First-principles data

With DFT (PBE), we obtain for the (11-20) surface of InAl2N3 in P3m1 (6.5 Å film) a surface energy of 1.51 J/m². With DFT (PBEsol), we obtain for θ-CuGa2 (001) in P4/mmm, tetragonal (film thickness 11.5 Å) a surface energy of 1.06 J/m². Calculations on the (100) surface of D022 ZrAl3 in I4/mmm (4.0 Å film) with DFT-LDA yield a surface energy of 1.95 J/m². Calculations on rhombohedral ordered Ge0.5Si0.5C (11-20) in R3m, rhombohedral (film thickness 4.7 Å) with DFT (PBE) (remark: doubtful: it includes the strain energy of another functional's geometry) yield a surface energy of 1.69 J/m². With DFT (PBEsol), we obtain for rhombohedral CuZn (10-10) in R-3m, rhombohedral (film thickness 4.5 Å) a surface energy of 1.32 J/m². Calculations on MnP-type PtGe (100) in Pnma, orthorhombic (film thickness 11.6 Å) with DFT (PBE) yield a surface energy of 1.26 J/m². Calculations on the (11-20) surface of In3AsSb2 in P3m1 (6.8 Å film) with PET-MAD-S 1.6 (machine-learned potential) yield a surface energy of 0.51 J/m². Calculations on the (010) surface of W3Mo2 in Fmmm (4.5 Å film) with DFT (PBEsol) (remark: doubtful: it includes the strain energy of another functional's geometry) yield a surface energy of 3.42 J/m².